Within optB86b-vdW, Bi1 Nd1 O1 Se2 [P4/nmm] (remark: 4f moments left out) is found to have a total magnetic moment per atom of 0.00 μ_B/atom.
lithium hexafluoroaluminate [R-3] was studied in r2SCAN, where its total magnetic moment per atom equals 0.00 μ_B/atom.
cesium cadmium scandium sulfide (CsCd3ScS5) [R3m] was studied in r2SCAN, where its total magnetic moment per atom equals 0.00 μ_B/atom.
Within r2SCAN+rVV10, Ge1 Te4 Zn2 [I-42m] is found to have a total magnetic moment per atom of 0.00 μ_B/atom.
Na3LaBr6 [P21/c] was studied in r2SCAN+rVV10, where its total magnetic moment per atom equals 0.00 μ_B/atom.
lithium copper oxide (Li3Cu3O4) [Cmmm] was studied in r2SCAN, where its total magnetic moment per atom equals 0.00 μ_B/atom.
calcium ruthenium hydride (Ca2RuH4) [Cmcm] was studied in r2SCANh, where its total magnetic moment per atom equals 0.00 μ_B/atom.
gadolinium cobalt oxide (GdCoO3) [Pnma] was studied in r2SCAN, where its total magnetic moment per atom equals 1.40 μ_B/atom.
Within r2SCAN, lithium nickel hydride (LiNi2H3) [Immm] is found to have a total magnetic moment per atom of 0.00 μ_B/atom.
Within r2SCAN, ytterbium cadmium antimonide (YbCd2Sb2) [P-3m1] is found to have a total magnetic moment per atom of 0.00 μ_B/atom.
Within r2SCAN+rVV10, mercury chromium oxide (Hg3CrO6) [P-1] is found to have a total magnetic moment per atom of 0.00 μ_B/atom.
Within r2SCAN, Be2 N3 P1 [Cmc21] is found to have a total magnetic moment per atom of 0.00 μ_B/atom.
Bi1 I1 O2 Zn1 [P4mm] was studied in r2SCAN+rVV10, where its total magnetic moment per atom equals 0.00 μ_B/atom.
Within r2SCAN, plutonium iron hydride (PuFeH8) [Fm-3m] is found to have a total magnetic moment per atom of 0.00 μ_B/atom.
Within r2SCAN, potassium copper magnesium selenide (KCuMgSe2) [I-4m2] is found to have a total magnetic moment per atom of 0.00 μ_B/atom.
Within r2SCAN+rVV10, Bi2O2(SeO3) [Cm] is found to have a total magnetic moment per atom of 0.00 μ_B/atom.
manganese monochloride [R-3m] was studied in PBE0, where its total magnetic moment per atom equals 0.00 μ_B/atom.
antifluorite sodium oxide was studied in PBE, where its total magnetic moment per atom equals 0.00 μ_B/atom.
Within r2SCAN, zirconium molybdenum gallium boride (Zr3Mo2Ga3B) [P63/mcm] is found to have a total magnetic moment per atom of 0.00 μ_B/atom.
LuCoC2 [Amm2] was studied in PBE, where its total magnetic moment per atom equals 0.00 μ_B/atom.
Within r2SCAN, potassium gold telluride (KAuTe) [Ibam] is found to have a total magnetic moment per atom of 0.00 μ_B/atom.
the Ba-Au compound Ba3Au [P63/mcm] was studied in PBEsol, where its total magnetic moment per atom equals 0.00 μ_B/atom.
Within rVV10, As1 Br2 H1 [P21] is found to have a total magnetic moment per atom of 0.00 μ_B/atom.
Ge1 Li1 O4 Sb1 [P21] was studied in r2SCAN+U, where its total magnetic moment per atom equals 0.00 μ_B/atom.